DFT results

When the aqueous cleavage of the Si-As bond of SiH2(OH)-AsH2 (a cluster model of arsenic-doped silicon) by water (model with 3 extra explicit waters, reacting directly in pure water without forming an adduct) is calculated with LC-ωPBE-D3(BJ)/SMD//B3LYP-D4 (remark: this method missed its lab check), the Gibbs free energy of association of the separated reactants into the reactant complex at 25 °C is 13.8 kJ/mol, the Gibbs free energy of the first transition state (Si–O formation, Si–As cleavage and H transfer) relative to the separated reactants at 25 °C is 82.9 kJ/mol, the Gibbs free energy of the intermediate (bond cleaved, new group on the central atom) relative to the separated reactants at 25 °C is 56.7 kJ/mol and the free energy of the product complex with respect to the isolated reactants at 25 °C is -54.7 kJ/mol.
When the aqueous cleavage of the Si-Si bond of SiH(SiH3)2-SiH3 (a cluster model of silicon) by OH⁻ (3 further explicit waters, etchant at 1 mol/L, associative path) is calculated with DLPNO-CCSD(T)/CBS//B3LYP-D4 plus ωB97M-V/SMD solvation (remark: this method missed its lab check), the Gibbs free energy of association of the separated reactants into the reactant complex at 25 °C is 36.1 kJ/mol, the first transition-state free energy referenced to the reactants at infinite separation (silicon–oxygen bond formation, 25 °C) is 59.3 kJ/mol, the Gibbs energy change from the separated reactants to the first intermediate (adduct) at 25 °C is 42.6 kJ/mol, the ΔG‡ of TS2 (Si–Si scission, 25 °C) measured from the separated reactants is 71.8 kJ/mol, the ΔG of the second intermediate vs. separated reactants (bond broken, new group bound to the center, 25 °C) is 52.4 kJ/mol and the G(TS3, H transfer) − G(isolated reactants) at 25 °C is 54.6 kJ/mol.
When Si–Si bond cleavage by aqueous HF₂⁻ at the (100)-like Si(OH)F-Si edge site of the H-terminated Si10 cage cluster (associative pathway, 3 additional explicit waters, etchant concentration 1 mol/L) is calculated with ωB97M-V/SMD//B3LYP-D4 (remark: this method missed its lab check), the Gibbs free energy of association of the separated reactants into the reactant complex at 25 °C is 13.5 kJ/mol, the first transition-state free energy referenced to the reactants at infinite separation (silicon–fluorine bond formation, 25 °C) is 25.8 kJ/mol, the Gibbs energy change from the separated reactants to the first intermediate (adduct) at 25 °C is 4.2 kJ/mol, the ΔG‡ of TS2 (Si–Si scission, 25 °C) measured from the separated reactants is 27.0 kJ/mol, the ΔG of the second intermediate vs. separated reactants (bond broken, new group bound to the center, 25 °C) is 20.1 kJ/mol and the G(TS3, H transfer) − G(isolated reactants) at 25 °C is 27.7 kJ/mol.
When the aqueous cleavage of the Si-C bond of Si(OH)2-CH2 in the ring Si(OH)2CH2(SiH2CH2)2 (a cluster model of SiC or SiCO) by F⁻ (associative pathway, 3 additional explicit waters, etchant concentration 1 mol/L) is calculated with ωB97M-V/C-PCM//B3LYP-D4 (remark: this method missed its lab check), the Gibbs free energy of association of the separated reactants into the reactant complex at 25 °C is 17.0 kJ/mol, the first transition-state free energy referenced to the reactants at infinite separation (silicon–fluorine bond formation, 25 °C) is 64.3 kJ/mol, the G(adduct intermediate) − G(separated reactants) at 25 °C is 55.7 kJ/mol, the G(TS2) − ΣG(isolated reactants) for Si–C bond breaking with H transfer at 25 °C is 136.4 kJ/mol and the free energy of the product complex with respect to the isolated reactants at 25 °C is -51.9 kJ/mol.
We ran r2SCAN-D4/SMD//B3LYP-D4 on the aqueous cleavage of the Ti-O bond of Ti(OH)3-OTi(OH)3 (a cluster model of TiO2) by acid hydrolysis with H3O⁺ (3 further explicit waters, etchant at 1 mol/L, hydrolysis) (remark: this method missed its lab check; includes the metal's uptake of water; the metal may hold too few waters; forms with a further bridge, which can be much lower, were left out) and found that its Gibbs free energy of association of the separated reactants into the reactant complex at 25 °C is -0.6 kJ/mol, its free energy barrier to Ti–O bond breaking measured from the isolated reactants at 25 °C is 37.5 kJ/mol and its free energy of the product complex with respect to the isolated reactants at 25 °C is 29.5 kJ/mol.
When acid hydrolysis of the Sn–O bond in the SnO₂ cluster model Sn(OH)₃-OSn(OH)₃ by aqueous H₃O⁺ (no further explicit waters, etchant at 1 mol/L, hydrolysis) is calculated with ωB97M-V/SMD//B3LYP-D4 (remark: this method missed its lab check; includes the metal's uptake of water; the metal may hold too few waters; with so few waters the separated reactants lie too high, so the etchant seems too reactive; forms with a further bridge, which can be much lower, were left out), the Gibbs free energy of association of the separated reactants into the reactant complex at 25 °C is -60.6 kJ/mol, the Gibbs energy of the transition state relative to the separated reactants (Sn-O breaks and H transfer, 25 °C) is -9.8 kJ/mol and the free energy of the product complex with respect to the isolated reactants at 25 °C is -15.3 kJ/mol.
When the aqueous cleavage of the Si-O bond of Si(OH)2(O⁻)-OSiH3 (a cluster model of SiO2 in an alkali) by water (associative mechanism, in pure water, 3 extra water molecules treated explicitly) is calculated with LC-ωPBE-D3(BJ)/SMD//B3LYP-D4 (remark: this method missed its lab check), the Gibbs free energy of association of the separated reactants into the reactant complex at 25 °C is -19.0 kJ/mol, the first transition-state free energy referenced to the reactants at infinite separation (silicon–oxygen bond formation, 25 °C) is 38.1 kJ/mol, the G(adduct intermediate) − G(separated reactants) at 25 °C is 6.8 kJ/mol, the Gibbs free energy change ΔG on going from the separated reactants to the second TS (Si–O scission) at 25 °C is 29.2 kJ/mol and the free energy of the product complex with respect to the isolated reactants at 25 °C is -13.9 kJ/mol.
We ran r2SCAN-D4/SMD//B3LYP-D4 on Si–Si bond cleavage by aqueous HF₂⁻ at the (100)-like SiH(OH)-Si edge site of the H-terminated Si10 cage cluster (associative pathway, 3 additional explicit waters, etchant concentration 1 mol/L) (remark: this method missed its lab check) and found that its Gibbs free energy of association of the separated reactants into the reactant complex at 25 °C is 12.3 kJ/mol, its ΔG(separated reactants → TS1) for Si-F formation with 2 H transfers at 25 °C is 45.5 kJ/mol, its Gibbs energy change from the separated reactants to the first intermediate (adduct) at 25 °C is 31.5 kJ/mol, its ΔG of the second intermediate vs. separated reactants (bond broken, new group bound to the center, 25 °C) is 32.8 kJ/mol, its G(TS3, H transfer) − G(isolated reactants) at 25 °C is 34.3 kJ/mol and its free energy of the product complex with respect to the isolated reactants at 25 °C is -74.1 kJ/mol.
When the cleavage by aqueous HF of the P–O bond in the PSG cluster model PO(OH)₂-OPO(OH)₂ (associative pathway, 3 additional explicit waters, etchant concentration 1 mol/L) is calculated with ωB97M-V/C-PCM//B3LYP-D4 (remark: this method missed its lab check), the Gibbs free energy of association of the separated reactants into the reactant complex at 25 °C is -4.7 kJ/mol, the ΔG_TS1 referenced to the separate reactants (P–F bond making and H transfer, T = 25 °C) is 73.7 kJ/mol, the Gibbs energy change from the separated reactants to the first intermediate (adduct) at 25 °C is 44.5 kJ/mol, the ΔG(IM2) relative to isolated reactants (adduct, T = 25 °C) is 13.6 kJ/mol, the ΔG(TS3, P–O cleavage + H transfer) vs. separated reactants at 25 °C is 15.7 kJ/mol and the free energy of the product complex with respect to the isolated reactants at 25 °C is -38.0 kJ/mol.
When aqueous Ge-S scission with HF as the etching species (GeH₂(OH)-SGeH₃ cluster for GeS₂) (associative pathway, 3 additional explicit waters, etchant concentration 1 mol/L) is calculated with r2SCAN-D4/SMD//B3LYP-D4 (remark: this method missed its lab check), the Gibbs free energy of association of the separated reactants into the reactant complex at 25 °C is 18.5 kJ/mol, the ΔG(separated reactants → TS1) for Ge-F formation with 2 H transfers at 25 °C is 46.0 kJ/mol, the G(adduct intermediate) − G(separated reactants) at 25 °C is 46.5 kJ/mol, the Gibbs free energy ΔG at 25 °C of the second transition state, in which the Ge–S bond breaks and H is transferred, referenced to infinitely separated reactants is 61.1 kJ/mol and the free energy of the product complex with respect to the isolated reactants at 25 °C is 35.8 kJ/mol.
We ran DLPNO-CCSD(T)/CBS//B3LYP-D4 plus ωB97M-V/SMD solvation on the aqueous cleavage of the Si-N bond of Si(OH)3-NHBH2 (a cluster model of SiBN) by acid hydrolysis with H3O⁺ (3 further explicit waters, etchant at 1 mol/L, associative path) (remark: this method missed its lab check; probably too high, as the hydronium must stay beside the bond) and found that its Gibbs free energy of association of the separated reactants into the reactant complex at 25 °C is 31.4 kJ/mol, its first transition-state free energy referenced to the reactants at infinite separation (silicon–oxygen bond formation, 25 °C) is 90.4 kJ/mol, its G(adduct intermediate) − G(separated reactants) at 25 °C is 72.0 kJ/mol, its Gibbs free energy of TS2 (Si–N bond cleavage with 2 H transfers) relative to the separated reactants at 25 °C is 75.0 kJ/mol and its free energy of the product complex with respect to the isolated reactants at 25 °C is 2.7 kJ/mol.
When the Si–Si bond-breaking reaction of Si(SiH₃)₂(OH)-SiH₃, a cluster model for silicon, with HF plus HCl in water (associative mechanism, 3 additional explicit waters, preformed etchant complex at 1 mol/L) is calculated with ωB97M-V/C-PCM//B3LYP-D4 (remark: this method missed its lab check), the Gibbs free energy of association of the separated reactants into the reactant complex at 25 °C is 15.5 kJ/mol, the ΔG(separated reactants → TS1) for Si-F formation with 2 H transfers at 25 °C is 85.7 kJ/mol, the G(adduct intermediate) − G(separated reactants) at 25 °C is 78.9 kJ/mol, the ΔG(TS2) vs. separated reactants (Si–Si cleavage, 2 H transfers, 25 °C) is 129.5 kJ/mol and the free energy of the product complex with respect to the isolated reactants at 25 °C is -89.3 kJ/mol.
When the reaction of the OH⁻ ion with Si(GeH₃)(OH)₂-H (a cluster model of SiGe) in water that breaks the Si-H bond (associative pathway, 3 additional explicit waters, etchant concentration 1 mol/L) is calculated with DLPNO-CCSD(T)/CBS//B3LYP-D4 plus ωB97M-V/SMD solvation (remark: this method missed its lab check), the Gibbs free energy of association of the separated reactants into the reactant complex at 25 °C is -10.6 kJ/mol, the first transition-state free energy referenced to the reactants at infinite separation (silicon–oxygen bond formation, 25 °C) is 41.4 kJ/mol, the G(adduct intermediate) − G(separated reactants) at 25 °C is 2.2 kJ/mol, the G_rel of the second TS (Si–H bond rupture with H transfer, 25 °C, zero at the isolated reactants) is 44.4 kJ/mol and the free energy of the product complex with respect to the isolated reactants at 25 °C is -102.3 kJ/mol.
When acid hydrolysis of the Ga–As bond in the GaAs cluster model Ga(OH)₂(H₂O)-AsH₂ by aqueous H₃O⁺ (1 further explicit water, etchant at 1 mol/L, hydrolysis) is calculated with LC-ωPBE-D3(BJ)/SMD//B3LYP-D4 (remark: this method missed its lab check; includes the metal's uptake of water; the metal may hold too few waters; with so few waters the separated reactants lie too high, so the etchant seems too reactive), the Gibbs free energy of association of the separated reactants into the reactant complex at 25 °C is -18.7 kJ/mol, the TS1 Gibbs energy minus the sum of the isolated reactant Gibbs energies (H transfer, T = 25 °C) is 35.8 kJ/mol, the G_rel of the intermediate (bond retained, no new ligand but H₂O on the metal, T = 25 °C, isolated reactants as zero) is -14.4 kJ/mol and the free energy of the product complex with respect to the isolated reactants at 25 °C is 0.4 kJ/mol.
We ran ωB97M-V/C-PCM//B3LYP-D4 on aqueous-phase rupture of the Ti–N linkage in Ti(OH)₃-NHTi(OH)₃, a molecular model of surface-oxidised titanium nitride, by HF together with H₃O⁺ (3 additional explicit water molecules, 1 M preassociated etchant, incoming ligand binds to the metal first) (remark: this method missed its lab check; includes the metal's uptake of water; the metal may hold too few waters; forms with a further bridge, which can be much lower, were left out) and found that its Gibbs free energy of association of the separated reactants into the reactant complex at 25 °C is -74.7 kJ/mol, its first transition-state free energy referenced to the reactants at infinite separation (titanium–fluorine bond formation, 25 °C) is -57.2 kJ/mol, its Gibbs free energy change from the separated reactants to the bond-intact intermediate bearing a new non-water ligand on the metal center at 25 °C is -110.2 kJ/mol, its Gibbs free energy change ΔG on going from the separated reactants to the second TS (Ti–N scission) at 25 °C is -103.0 kJ/mol and its free energy of the product complex with respect to the isolated reactants at 25 °C is -160.2 kJ/mol.
We ran r2SCAN-D4/SMD//B3LYP-D4 on cleavage of the Si–O bond in Si(CH₃)₂F-OSiH₃, a molecular model of low-k organosilicate glass, by aqueous HF (associative pathway, 3 additional explicit waters, etchant concentration 1 mol/L) (remark: this method missed its lab check) and found that its Gibbs free energy of association of the separated reactants into the reactant complex at 25 °C is 28.3 kJ/mol, its ΔG(separated reactants → TS1) for Si-F formation with 2 H transfers at 25 °C is 59.4 kJ/mol, its G(adduct intermediate) − G(separated reactants) at 25 °C is 62.9 kJ/mol, its Gibbs free energy ΔG at 25 °C of the second transition state, in which the Si–O bond breaks and H is transferred, referenced to infinitely separated reactants is 64.7 kJ/mol and its free energy of the product complex with respect to the isolated reactants at 25 °C is 20.6 kJ/mol.
We ran r2SCAN-D4/SMD//B3LYP-D4 on the aqueous cleavage of the Si-O bond of Si(CH3)3-OSi(OH)3 (a cluster model of a silylated oxide or low-k film) by F⁻ (associative pathway, 3 additional explicit waters, etchant concentration 1 mol/L) (remark: this method missed its lab check) and found that its Gibbs free energy of association of the separated reactants into the reactant complex at 25 °C is 7.2 kJ/mol, its first transition-state free energy referenced to the reactants at infinite separation (silicon–fluorine bond formation, 25 °C) is 87.9 kJ/mol, its G(adduct intermediate) − G(separated reactants) at 25 °C is 75.9 kJ/mol, its Gibbs free energy change ΔG on going from the separated reactants to the second TS (Si–O scission) at 25 °C is 79.3 kJ/mol and its free energy of the product complex with respect to the isolated reactants at 25 °C is 45.6 kJ/mol.
We ran r2SCAN-D4/SMD//B3LYP-D4 on Si–O bond cleavage in Si(OH)₃-OHf(OH)₃ (hafnium silicate cluster model) by HF with H₃O⁺ in aqueous solution (associative mechanism, 3 additional explicit waters, preformed etchant complex at 1 mol/L) (remark: this method missed its lab check; includes the metal's uptake of water; the metal may hold too few waters; forms with a further bridge, which can be much lower, were left out) and found that its Gibbs free energy of association of the separated reactants into the reactant complex at 25 °C is -86.2 kJ/mol, its Gibbs energy change from the separated reactants to the first intermediate (adduct) at 25 °C is -59.8 kJ/mol, its ΔG(TS2, 2 H transfers) vs. separated reactants at 25 °C is -30.2 kJ/mol, its ΔG(IM2) relative to isolated reactants (adduct, T = 25 °C) is -62.5 kJ/mol, its Gibbs energy ΔG of the Si–O bond-breaking transition state TS3 at 25 °C referenced to infinitely separated reactants is -38.0 kJ/mol and its free energy of the product complex with respect to the isolated reactants at 25 °C is -67.4 kJ/mol.
When aqueous-phase silicon–oxygen bond scission by HF with H₃O⁺ participation in silicon oxynitride modeled as the Si(NH₂)₂(OH)-OSiH₃ cluster (associative mechanism, 3 additional explicit waters, preformed etchant complex at 1 mol/L) is calculated with ωB97M-V/SMD//B3LYP-D4 (remark: this method missed its lab check), the Gibbs free energy of association of the separated reactants into the reactant complex at 25 °C is -20.4 kJ/mol, the ΔG(separated reactants → TS1) for Si-F formation with 2 H transfers at 25 °C is -11.8 kJ/mol, the Gibbs energy change from the separated reactants to the first intermediate (adduct) at 25 °C is -65.5 kJ/mol, the ΔG(TS2, 2 H transfers) vs. separated reactants at 25 °C is -60.8 kJ/mol, the ΔG(IM2) relative to isolated reactants (adduct, T = 25 °C) is -108.2 kJ/mol and the Gibbs free energy of TS3 (Si-O bond formation) relative to the separated reactants at 25 °C is -87.9 kJ/mol.
We ran ωB97M-V/SMD//B3LYP-D4 on aqueous-phase rupture of the Si–O linkage in Si(OH)₂F-OSiH₃, a cluster mimicking SiO₂, by a pair of HF molecules (associative mechanism, 3 additional explicit waters, preformed etchant complex at 1 mol/L) (remark: this method missed its lab check) and found that its Gibbs free energy of association of the separated reactants into the reactant complex at 25 °C is 19.4 kJ/mol, its ΔG(separated reactants → TS1) for Si-F formation with 4 H transfers at 25 °C is 44.7 kJ/mol, its Gibbs energy change from the separated reactants to the first intermediate (adduct) at 25 °C is 16.7 kJ/mol, its ΔG(TS2, 2 H transfers) vs. separated reactants at 25 °C is 21.6 kJ/mol, its ΔG(IM2) relative to isolated reactants (adduct, T = 25 °C) is 19.9 kJ/mol and its ΔG(TS3, Si–O cleavage + H transfer) vs. separated reactants at 25 °C is 46.9 kJ/mol.
When the aqueous cleavage of the Zn-O bond of Zn(OH)(H2O)2-OSn(OH)3 (a cluster model of an oxide of In, Ga, Zn or Sn, such as IGZO or ITO) by F⁻ (with 3 extra explicit water molecules and 1 M etchant, route where the new group first attaches to the metal) is calculated with ωB97M-V/C-PCM//B3LYP-D4 (remark: this method missed its lab check; includes the metal's uptake of water; the metal may hold too few waters; forms with a further bridge, which can be much lower, were left out), the Gibbs free energy of association of the separated reactants into the reactant complex at 25 °C is -86.0 kJ/mol, the first transition-state free energy referenced to the reactants at infinite separation (zinc–fluorine bond formation, 25 °C) is -56.9 kJ/mol, the Gibbs free energy change from the separated reactants to the bond-intact intermediate bearing a new non-water ligand on the metal center at 25 °C is -120.6 kJ/mol, the Gibbs free energy change ΔG on going from the separated reactants to the second TS (Zn–O scission) at 25 °C is -78.7 kJ/mol and the free energy of the product complex with respect to the isolated reactants at 25 °C is -92.2 kJ/mol.
We ran PBE0-D3(BJ)/SMD//B3LYP-D4 on Ge–Si bond cleavage by aqueous OH⁻ in Ge(OSiH₃)₂(SiH₃)-SiH₃ (a cluster model of SiGe beneath its native oxide) (associative pathway, 3 additional explicit waters, etchant concentration 1 mol/L) (remark: this method missed its lab check) and found that its Gibbs free energy of association of the separated reactants into the reactant complex at 25 °C is 32.1 kJ/mol, its ΔG_TS1 referenced to the separate reactants (Ge–O bond making and H transfer, T = 25 °C) is 33.9 kJ/mol, its Gibbs energy change from the separated reactants to the first intermediate (adduct) at 25 °C is 2.3 kJ/mol, its ΔG of the second intermediate vs. separated reactants (bond broken, new group bound to the center, 25 °C) is 72.1 kJ/mol, its G(TS3, H transfer) − G(isolated reactants) at 25 °C is 70.1 kJ/mol and its free energy of the product complex with respect to the isolated reactants at 25 °C is -9.3 kJ/mol.
When bond-breaking attack by two HF on the Si–O bond of the low-k SiOCH model cluster Si(CH₃)₃–OSiH₃ in water (3 extra explicit H2O, [preassociated etchant] = 1 M, direct route, no adduct) is calculated with PBE0-D3(BJ)/SMD//B3LYP-D4 (remark: this method missed its lab check), the Gibbs free energy of association of the separated reactants into the reactant complex at 25 °C is 24.2 kJ/mol, the G(TS) − G(separated reactants) for Si–F bond making, Si–O bond breaking and 5 H transfers at 25 °C is 93.6 kJ/mol and the free energy of the product complex with respect to the isolated reactants at 25 °C is 17.9 kJ/mol.
When aqueous-phase scission of the germanium–silicon bond in Ge(GeH₃)₂(OH)-SiH₃ (a molecular model for SiGe) by the F⁻ ion (1 M etchant, +3 explicit H2O, direct reaction, no adduct formed) is calculated with ωB97M-V/C-PCM//B3LYP-D4 (remark: this method missed its lab check), the Gibbs free energy of association of the separated reactants into the reactant complex at 25 °C is 29.2 kJ/mol, the Gibbs free energy of the intermediate (bond cleaved, new group on the central atom) relative to the separated reactants at 25 °C is 131.0 kJ/mol, the G(TS2) − G(separated reactants) for H transfer at 25 °C is 136.6 kJ/mol and the free energy of the product complex with respect to the isolated reactants at 25 °C is 40.2 kJ/mol.